Calculated properties

hexagonal Ti2Zr (P-6m2)
functional: LDA
density of states within about 0.2 eV of the Fermi energy: 1.214 states/eV per atom
mean Fermi velocity ⟨v_F⟩: 2.294 10⁵ m/s

In (P63/mmc), (10-10) surface, 11.4 Å film
functional: PBEsol
density of states within about 0.2 eV of the Fermi energy: 0.500 states/eV per atom

tetragonal V3B2 (P4/mbm), (100) surface plane, t_film = 11.5 Å
functional: r²SCAN
density of states within about 0.2 eV of the Fermi energy: 0.563 states/eV per atom

cubic Al (aluminium) (Fm-3m)
functional: r²SCAN
density of states within about 0.2 eV of the Fermi energy: 0.373 states/eV per atom
mean Fermi velocity ⟨v_F⟩: 14.92 10⁵ m/s

orthorhombic ordered WSi1.5Ge0.5 (Amm2)
functional: PBEsol
density of states within about 0.2 eV of the Fermi energy: 0.115 states/eV per atom

Al2Ga, (001) slab, slab thickness ca. 9 Å, Miller indices {111} in the underlying cubic lattice, Sn substitution at the outermost Al positions
functional: LDA
density of states within about 0.2 eV of the Fermi energy: 0.508 states/eV per atom

hexagonal CuTi (P-6m2), (11-20) surface plane, t_film = 4.0 Å
functional: PBEsol
density of states within about 0.2 eV of the Fermi energy: 1.265 states/eV per atom

orthorhombic AlCu2Co2 (Imm2)
functional: rVV10
density of states within about 0.2 eV of the Fermi energy: 0.662 states/eV per atom
spin polarisation near the Fermi level: -37.57 %
maximum site-projected spin moment: 1.461 Bohr magnetons

monoclinic Pt2ZrSe3Te3 (Cm)
functional: rev-vdW-DF2
density of states within about 0.2 eV of the Fermi energy: 0.271 states/eV per atom

MoCrB2 (I41md)
functional: WC
density of states within about 0.2 eV of the Fermi energy: 0.481 states/eV per atom

NiAs-type palladium monoantimonide, (11-20) surface plane, t_film = 8.1 Å
functional: revPBE
density of states within about 0.2 eV of the Fermi energy: 0.487 states/eV per atom

orthorhombic ordered FeSe0.5Te0.5 (Pmmn), (100) surface plane, t_film = 3.9 Å
functional: PBEsol
remark: doubtful
density of states within about 0.2 eV of the Fermi energy: 1.088 states/eV per atom

Nb2GeS (Imm2), (010) surface, 6.9 Å film
functional: PBE
density of states within about 0.2 eV of the Fermi energy: 0.469 states/eV per atom

rhombohedral Hg2PBr (R3m), freestanding sheet, N = 2 layers
functional: PBE+D3(BJ)
density of states within about 0.2 eV of the Fermi energy: 0.119 states/eV per atom

β-elemental tin (I4_1/amd), (100) surface plane, t_film = 11.6 Å
functional: r2SCAN+SOC
density of states within about 0.2 eV of the Fermi energy: 0.495 states/eV per atom

hexagonal ZrN (zirconium(III) nitride) (P6_3/mmc), (10-10) surface plane, t_film = 10.9 Å
functional: PBE
density of states within about 0.2 eV of the Fermi energy: 0.400 states/eV per atom

monoclinic WTaGe2Si2 (C2/m), (100) surface plane, t_film = 16.4 Å
functional: PBE
density of states within about 0.2 eV of the Fermi energy: 0.494 states/eV per atom

Ga13C2, (0001) slab, approximately 12 Å thick, with Sn on the outermost Ga sites
functional: revPBE
density of states within about 0.2 eV of the Fermi energy: 0.468 states/eV per atom

MoP, (10-10) film, about 8 Å thick, with As for the outermost P
functional: PBEsol
density of states within about 0.2 eV of the Fermi energy: 0.606 states/eV per atom

rammelsbergite (NiAs2) (Pnnm), (100) surface, 9.3 Å film
functional: PBE
density of states within about 0.2 eV of the Fermi energy: 0.360 states/eV per atom

trigonal WTiC (P3m1), (11-20) surface plane, t_film = 7.5 Å
functional: PBE
density of states within about 0.2 eV of the Fermi energy: 0.811 states/eV per atom

monoclinic ordered TiSi0.5Ge0.5 (C2/m), (010) surface plane, t_film = 7.3 Å
functional: r²SCAN
density of states within about 0.2 eV of the Fermi energy: 0.678 states/eV per atom

ZrTiSi2 (P21/m), (010) surface, 5.5 Å film
functional: PW91
density of states within about 0.2 eV of the Fermi energy: 0.541 states/eV per atom

tetragonal Hf2Si (dihafnium silicide) (I4/mcm)
functional: LDA
density of states within about 0.2 eV of the Fermi energy: 0.406 states/eV per atom